Calculated properties

| Crystal | Symmetry | Method | Stiffness matrix element C13 [GPa] | Stiffness matrix element C33 [GPa] | Stiffness matrix element C44 [GPa] | max. atomic spin moment ms [μ_B] | Orbital moment m_orb of the most strongly magnetic element [μ_B] | Poisson's ratio νH in the Hill approximation |
|---|---|---|---|---|---|---|---|---|
| CoAg2Cu2 | #139 | r²SCAN | 119.6 | 144.1 | 63.12 | 1.849 | 0.084 | 0.358 |